L10 NiPd, SL with (m, n) = (1, 1); PET-OMat-S (machine-learned potential); volume 13 Å³/atom